With DFT-PBEsol, we obtain for Ni3Sn2Bi2 [C2/m] a volume of 18.9 Å³ per atom.